[PBE+D3(BJ)] Ti₂CS₂ (I4/mmm), +0.5% equibiaxial strain in (001): ΔE vs. the undeformed cell = 0.928 meV per atom, ⟨σ∥⟩ (tension positive) = 1.764 GPa
[GGA-PBE] InGa₄P₃As₂ (R3m), [0001] axis strained by +3%, remaining dimensions unchanged: ΔE vs. the undeformed cell = 8.412 meV per atom, tension-positive uniaxial stress = 3.855 GPa
[SevenNet-l3i5+D3(BJ) (machine-learned potential)] NiAs-type BaO, -2.4% uniaxial deformation along [1-100]: ΔE vs. the undeformed cell = 2.989 meV per atom, tension-positive uniaxial stress = -1.872 GPa
[GFN1-xTB (tight binding)] GeSi₂N₄ (Cc), -1% uniaxial deformation along [001]: ΔE vs. the undeformed cell = 0.986 meV per atom, tension-positive uniaxial stress = -2.916 GPa
[LDA] Sb₂Te₃ (R-3m), -4.5% equibiaxial strain in (0001): ΔE vs. the undeformed cell = 30.68 meV per atom, ⟨σ∥⟩ (tension positive) = -3.587 GPa
[PET-MAD-S 1.6 (machine-learned potential)] Sn₂GeSi (R3m), +2.4% uniaxial deformation along [11-20]: ΔE vs. the undeformed cell = 2.622 meV per atom, tension-positive uniaxial stress = 1.296 GPa
[SevenNet-l3i5+D3(BJ) (machine-learned potential)] TiSiO₄ (P2), [010] axis strained by +1.6%, remaining dimensions unchanged: ΔE vs. the undeformed cell = 0.495 meV per atom, tension-positive uniaxial stress = 0.640 GPa
[PET-OMAD-S+D3(BJ) (machine-learned potential)] ZrSn₃S₈ (R-3m), -1.5% equibiaxial strain in (0001): ΔE vs. the undeformed cell = 3.488 meV per atom, ⟨σ∥⟩ (tension positive) = -1.776 GPa
[PET-OMat-S (machine-learned potential)] rock-salt SnSe (Fm-3m), -2% biaxial strain in the (001) plane: ΔE vs. the undeformed cell = 9.389 meV per atom, ⟨σ∥⟩ (tension positive) = -2.872 GPa
[SevenNet-l3i5 (machine-learned potential)] ZrTiSi₂ (Pmc2₁), -2.4% equibiaxial strain in (001): ΔE vs. the undeformed cell = 13.97 meV per atom, ⟨σ∥⟩ (tension positive) = -5.743 GPa
[GGA-PBEsol] SnSiO₄ (P2), +2% equibiaxial strain in (001): ΔE vs. the undeformed cell = 1.181 meV per atom, ⟨σ∥⟩ (tension positive) = 0.912 GPa
[PET-OMAD-S (machine-learned potential)] SrLuCuS₃ (Cmcm), +3% equibiaxial strain in (001): ΔE vs. the undeformed cell = 14.40 meV per atom, ⟨σ∥⟩ (tension positive) = 3.584 GPa
[LDA] YAlO₃ (R-3c), +2% equibiaxial strain in (0001): ΔE vs. the undeformed cell = 12.33 meV per atom, ⟨σ∥⟩ (tension positive) = 9.885 GPa
[PET-OMAD-S (machine-learned potential)] orthorhombic perovskite BaTiO₃, -2% equibiaxial strain in (100): ΔE vs. the undeformed cell = 6.136 meV per atom, ⟨σ∥⟩ (tension positive) = -4.081 GPa
[MACE-MPA-0 (machine-learned potential)] Ga₂AlPAs₂ (P3m1), +1% equibiaxial strain in (0001): ΔE vs. the undeformed cell = 2.245 meV per atom, ⟨σ∥⟩ (tension positive) = 1.570 GPa
[SevenNet-l3i5 (machine-learned potential)] In₂GaAl₂P₅ (R3m), +2.4% uniaxial deformation along [1-100]: ΔE vs. the undeformed cell = 3.907 meV per atom, tension-positive uniaxial stress = 2.324 GPa
[PET-OMAD-S (machine-learned potential)] LaTiSi₂ (Pmn2₁), +0.5% equibiaxial strain in (001): ΔE vs. the undeformed cell = 0.600 meV per atom, ⟨σ∥⟩ (tension positive) = 1.000 GPa
[PET-OMAD-S (machine-learned potential)] Cd₂SSe (P3m1), +0.75% uniaxial deformation along [0001]: ΔE vs. the undeformed cell = 0.263 meV per atom, tension-positive uniaxial stress = 0.447 GPa
[LDA] beta-Si₃N₄, (0001)-plane biaxial strain: +2.4%, cell clamped out of plane: ΔE vs. the undeformed cell = 21.28 meV per atom, ⟨σ∥⟩ (tension positive) = 13.65 GPa
[optB88-vdW] Cd₂SeTe (P-4m2), +2% equibiaxial strain in (001): ΔE vs. the undeformed cell = 2.703 meV per atom, ⟨σ∥⟩ (tension positive) = 0.655 GPa
[rigid-ion Morse (force field)] MgZnO₂ (P-4m2), +1% equibiaxial strain in (001): ΔE vs. the undeformed cell = 0.465 meV per atom, ⟨σ∥⟩ (tension positive) = 0.610 GPa
[GGA-PBEsol] SiGe₇ (P-43m), (110)-plane biaxial strain: +2%, cell clamped out of plane: ΔE vs. the undeformed cell = 9.419 meV per atom, ⟨σ∥⟩ (tension positive) = 3.160 GPa
[PET-OMat-S (machine-learned potential)] HfO₂ (P4₂/nmc), +2% uniaxial deformation along [001]: ΔE vs. the undeformed cell = 3.445 meV per atom, tension-positive uniaxial stress = 4.673 GPa
[GGA-PBE] CaBe₂CS (P3m1), +3.6% equibiaxial strain in (0001): ΔE vs. the undeformed cell = 20.92 meV per atom, ⟨σ∥⟩ (tension positive) = 6.773 GPa